DFT results

Task: estimate the HSE06 + Boltzmann transport with a constant mean free path result for LaAg2In (space group Fm-3m) (r2SCAN structure) (remark: the same calculation in r2SCAN missed its lab check; the lattice has imaginary phonons at 295 K in one or more functionals).
Answer: effective carrier density derived from the magnitude of the averaged Hall coefficient at 295 K 1.52 ×10²² cm⁻³ and Hall mobility per nanometre of carrier mean free path (T = 295 K) 2.05 cm2/V·s

Task: estimate the PBEsol + Boltzmann transport with a constant mean free path result for γ-MoNi3 (r2SCAN structure, axes a < c < b) (remark: the same calculation in r2SCAN missed its lab check; so anisotropic that a polycrystal's value can lie far from the mean).
Answer: effective carrier density derived from the magnitude of the averaged Hall coefficient at 295 K 8.25 ×10²² cm⁻³ and Hall mobility per nanometre of carrier mean free path (T = 295 K) 0.736 cm2/V·s

Q: What does r2SCAN + SOC + Boltzmann transport with a constant mean free path give for rhombohedral KZrS2 (space group R-3m) (r2SCAN structure) (remark: the same calculation in r2SCAN missed its lab check; the lattice has imaginary phonons at 295 K in one or more functionals; so anisotropic that a polycrystal's value can lie far from the mean)?
A: The effective carrier density derived from the magnitude of the averaged Hall coefficient at 295 K is 1.77 ×10²² cm⁻³ and the Hall mobility per nanometre of carrier mean free path (T = 295 K) is 1.76 cm2/V·s.

Task: estimate the r2SCAN + Boltzmann transport with a constant mean free path result for cubic PtHg4 (space group Im-3m) (r2SCAN structure) (remark: this method missed its lab check).
Answer: effective carrier density derived from the magnitude of the averaged Hall coefficient at 295 K 0.393 ×10²² cm⁻³ and Hall mobility per nanometre of carrier mean free path (T = 295 K) 4.80 cm2/V·s

Task: estimate the PBEsol + Boltzmann transport with a constant mean free path result for α-V3S (r2SCAN structure) (remark: the same calculation in r2SCAN missed its lab check).
Answer: effective carrier density derived from the magnitude of the averaged Hall coefficient at 295 K 3.90 ×10²² cm⁻³ and Hall mobility per nanometre of carrier mean free path (T = 295 K) 0.758 cm2/V·s

Q: What does r2SCAN + SOC + Boltzmann transport with a constant mean free path give for orthorhombic SrPtIn4 (space group Cmcm) (r2SCAN structure, axes a < c < b) (remark: the same calculation in r2SCAN missed its lab check)?
A: The effective carrier density derived from the magnitude of the averaged Hall coefficient at 295 K is 14.0 ×10²² cm⁻³ and the Hall mobility per nanometre of carrier mean free path (T = 295 K) is 0.232 cm2/V·s.

Task: estimate the PBEsol + Boltzmann transport with a constant mean free path result for trigonal diniobium carbide (space group P-3m1) (r2SCAN structure) (remark: the same calculation in r2SCAN missed its lab check; the lattice has imaginary phonons at 295 K in one or more functionals).
Answer: effective carrier density derived from the magnitude of the averaged Hall coefficient at 295 K 1.12 ×10²² cm⁻³ and Hall mobility per nanometre of carrier mean free path (T = 295 K) 2.76 cm2/V·s

Q: What does r2SCAN + SOC + Boltzmann transport with a constant mean free path give for orthorhombic ScPdSi (space group Pnma) (r2SCAN structure, axes b < a < c) (remark: the same calculation in r2SCAN missed its lab check; so anisotropic that a polycrystal's value can lie far from the mean)?
A: The effective carrier density derived from the magnitude of the averaged Hall coefficient at 295 K is 2.63 ×10²² cm⁻³ and the Hall mobility per nanometre of carrier mean free path (T = 295 K) is 1.30 cm2/V·s.

Q: What does HSE06 + Boltzmann transport with a constant mean free path give for rhombohedral Ca2Pd3Ge (space group R-3m) (r2SCAN structure) (remark: the same calculation in r2SCAN missed its lab check)?
A: The effective carrier density derived from the magnitude of the averaged Hall coefficient at 295 K is 12.5 ×10²² cm⁻³ and the Hall mobility per nanometre of carrier mean free path (T = 295 K) is 0.189 cm2/V·s.

Q: What does r2SCAN + Boltzmann transport with a constant mean free path give for Mg2Ni3P (space group R-3m) (r2SCAN structure) (remark: this method missed its lab check; so anisotropic that a polycrystal's value can lie far from the mean)?
A: The effective carrier density derived from the magnitude of the averaged Hall coefficient at 295 K is 1.80 ×10²² cm⁻³ and the Hall mobility per nanometre of carrier mean free path (T = 295 K) is 3.32 cm2/V·s.

Q: What does LAK + Boltzmann transport with a constant mean free path give for rhombohedral Ni2AuSn4 (space group R-3m) (r2SCAN structure) (remark: the same calculation in r2SCAN missed its lab check; the mean Hall coefficient's sign depends on the scattering that is assumed; so anisotropic that a polycrystal's value can lie far from the mean)?
A: The effective carrier density derived from the magnitude of the averaged Hall coefficient at 295 K is 22.5 ×10²² cm⁻³ and the Hall mobility per nanometre of carrier mean free path (T = 295 K) is 0.196 cm2/V·s.

Q: What does LAK + Boltzmann transport with a constant mean free path give for Heusler ScNi2Sn (space group Fm-3m) (r2SCAN structure) (remark: the same calculation in r2SCAN missed its lab check)?
A: The effective carrier density derived from the magnitude of the averaged Hall coefficient at 295 K is 2.40 ×10²² cm⁻³ and the Hall mobility per nanometre of carrier mean free path (T = 295 K) is 1.92 cm2/V·s.

Q: What does r2SCAN + Boltzmann transport with a constant mean free path give for ZrTe3 (space group P21/m) (r2SCAN structure, axes b < a < c) (remark: this method missed its lab check; without dispersion, so weakly bound layers or chains may lie too far apart; so anisotropic that a polycrystal's value can lie far from the mean; numerically unsure, as it hardly conducts in one direction)?
A: The effective carrier density derived from the magnitude of the averaged Hall coefficient at 295 K is 0.270 ×10²² cm⁻³.

Q: What does HSE06 + Boltzmann transport with a constant mean free path give for tetragonal YNi2Ge2 (space group I4/mmm) (r2SCAN structure) (remark: the same calculation in r2SCAN missed its lab check)?
A: The effective carrier density derived from the magnitude of the averaged Hall coefficient at 295 K is 38.9 ×10²² cm⁻³ and the Hall mobility per nanometre of carrier mean free path (T = 295 K) is 0.146 cm2/V·s.

Q: What does LAK + Boltzmann transport with a constant mean free path give for SrAl2 (space group Imma) (r2SCAN structure, axes a < c < b) (remark: the same calculation in r2SCAN missed its lab check; so anisotropic that a polycrystal's value can lie far from the mean)?
A: The effective carrier density derived from the magnitude of the averaged Hall coefficient at 295 K is 0.717 ×10²² cm⁻³ and the Hall mobility per nanometre of carrier mean free path (T = 295 K) is 1.32 cm2/V·s.

Q: What does r2SCAN + SOC + Boltzmann transport with a constant mean free path give for orthorhombic Zr2Ga3 (space group Fdd2) (r2SCAN structure, axes c < a < b) (remark: the same calculation in r2SCAN missed its lab check)?
A: The effective carrier density derived from the magnitude of the averaged Hall coefficient at 295 K is 1.35 ×10²² cm⁻³ and the Hall mobility per nanometre of carrier mean free path (T = 295 K) is 2.37 cm2/V·s.

Task: estimate the r2SCAN + SOC + Boltzmann transport with a constant mean free path result for orthorhombic copper germanium selenide (r2SCAN structure, axes a < c < b) (remark: the same calculation in r2SCAN missed its lab check; it has a gap, or nearly one, in some functional, so may be no metal; so anisotropic that a polycrystal's value can lie far from the mean).
Answer: effective carrier density derived from the magnitude of the averaged Hall coefficient at 295 K 0.149 ×10²² cm⁻³ and Hall mobility per nanometre of carrier mean free path (T = 295 K) 3.32 cm2/V·s

Q: What does r2SCAN + Boltzmann transport with a constant mean free path give for orthorhombic Ca2Ni3Ge2 (space group Pmma) (r2SCAN structure, axes b < c < a) (remark: this method missed its lab check; so anisotropic that a polycrystal's value can lie far from the mean)?
A: The effective carrier density derived from the magnitude of the averaged Hall coefficient at 295 K is 3.22 ×10²² cm⁻³ and the Hall mobility per nanometre of carrier mean free path (T = 295 K) is 0.975 cm2/V·s.

Q: What does r2SCAN + Boltzmann transport with a constant mean free path give for monoclinic cobalt diantimonide (r2SCAN structure, axes b < a < c) (remark: this method missed its lab check)?
A: The effective carrier density derived from the magnitude of the averaged Hall coefficient at 295 K is 0.126 ×10²² cm⁻³ and the Hall mobility per nanometre of carrier mean free path (T = 295 K) is 3.55 cm2/V·s.

Q: What does r2SCAN + SOC + Boltzmann transport with a constant mean free path give for MoSi2-type TaNi2 (r2SCAN structure) (remark: the same calculation in r2SCAN missed its lab check; the lattice has imaginary phonons at 295 K in one or more functionals)?
A: The effective carrier density derived from the magnitude of the averaged Hall coefficient at 295 K is 6.69 ×10²² cm⁻³ and the Hall mobility per nanometre of carrier mean free path (T = 295 K) is 0.690 cm2/V·s.

Task: estimate the HSE06 + Boltzmann transport with a constant mean free path result for orthorhombic NaAuGe (space group Imm2) (r2SCAN structure, axes a < b < c) (remark: the same calculation in r2SCAN missed its lab check; so anisotropic that a polycrystal's value can lie far from the mean).
Answer: effective carrier density derived from the magnitude of the averaged Hall coefficient at 295 K 2.15 ×10²² cm⁻³ and Hall mobility per nanometre of carrier mean free path (T = 295 K) 1.51 cm2/V·s

Q: What does PBEsol + Boltzmann transport with a constant mean free path give for delta-AuSn (space group P63/mmc) (r2SCAN structure) (remark: the same calculation in r2SCAN missed its lab check)?
A: The effective carrier density derived from the magnitude of the averaged Hall coefficient at 295 K is 3.98 ×10²² cm⁻³ and the Hall mobility per nanometre of carrier mean free path (T = 295 K) is 1.42 cm2/V·s.

Q: What does HSE06 + Boltzmann transport with a constant mean free path give for tetragonal HfCo2Si2 (space group I4/mmm) (r2SCAN structure) (remark: the same calculation in r2SCAN missed its lab check)?
A: The effective carrier density derived from the magnitude of the averaged Hall coefficient at 295 K is 30.3 ×10²² cm⁻³ and the Hall mobility per nanometre of carrier mean free path (T = 295 K) is 0.151 cm2/V·s.

Q: What does LAK + Boltzmann transport with a constant mean free path give for trigonal ditantalum nitride (space group P-3m1) (r2SCAN structure) (remark: the same calculation in r2SCAN missed its lab check)?
A: The effective carrier density derived from the magnitude of the averaged Hall coefficient at 295 K is 6.28 ×10²² cm⁻³ and the Hall mobility per nanometre of carrier mean free path (T = 295 K) is 1.03 cm2/V·s.